PBE predicts that CuPt-ordered Ga0.5Al0.5As (at 0.5 GPa) (remark: doubtful) has a mean high-frequency relative permittivity of 12.14.